First-principles data

Nb5Bi [Cmmm, #65], (100) facet, 6.9 Å film by hybrid DFT (HSE06) (remark: doubtful) → electronic density of states near the Fermi level (within about 0.2 eV) 0.696 states/eV per atom
Ca5Pd2Ge [Fmmm, #69], neutral vacant Ca site (Va_Ca) (site 1 of 3), 32-atom cell by DFT-PBEsol → electronic density of states near the Fermi level (within about 0.4 eV) 0.483 states/eV per atom
Mg3MnO4 [I4/mmm, #139] by DFT-PBEsol (remark: not the ground state; without LO-TO splitting) → highest phonon wavenumber at q = 0 (without LO–TO splitting) 486 cm⁻¹
YSc2N3 [P-3m1, #164], neutral Sc-on-Y antisite (Sc_Y), 24-atom cell by DFT (r2SCAN) → average nearest-neighbor outward relaxation at the defect site -0.058 angstrom, displacement d_max of the most displaced host atom 0.058 angstrom
CrZrTaC3 [Imm2, #44], (010) facet, 4.5 Å film by WC → work function 3.49 eV
RuRh2 [I4/mmm, #139], (001) facet, 5.7 Å film by hybrid DFT (HSE06) → computed energy gap 0.00 eV
NiBi2PtO6 [R3, #146], neutral vacant O site (Va_O) (3-fold site), 30-atom cell by BEEF-vdW → net magnetic moment of the simulation cell (spin only) 5.998 μB, largest on-site spin moment 1.484 μB
Sc3Ir3Ge2Si [P31m, #157], neutral vacant Ge site (Va_Ge), 27-atom cell by DFT (r2SCAN) → average nearest-neighbor outward relaxation at the defect site -0.105 angstrom, displacement d_max of the most displaced host atom 0.196 angstrom
Ag4CuS2 [R-3m] by PET-MAD-S 1.6 (machine-learned potential) → mean atomic volume 18.3 Å^3/atom
SrIr2SnSb [P4/nmm, #129] by MGGAC → electronic density of states near the Fermi level (within about 0.4 eV) 0.545 states/eV per atom
MoNi2Si3 [R3m], Ga substituting for Si (site 2 of 3), 1 in 12 by SevenNet-l3i5 (machine-learned potential) → substitution energy E_sub 0.20 eV
K2HOCl [P21/m, #11], (010) facet, 8.3 Å film by hybrid DFT (HSE06) → E_vac − E_CBM 1.01 eV
LaRhIn [P-62m, #189], (10-10) facet, 19.6 Å film by r²SCAN+D3(BJ) → work function 2.81 eV
Ca2Nb2SnGe [Cmcm, #63] by HISS → computed energy gap 0.00 eV
CoPt3 [I4/mmm, #139] by hybrid DFT (HSE06) → computed energy gap 0.00 eV
Hf2Zr2NbS10 [P-3m1, #164], neutral S-on-Hf antisite (S_Hf), 45-atom cell by HSE06+D3(BJ) → electronic density of states near the Fermi level (within about 0.4 eV) 0.148 states/eV per atom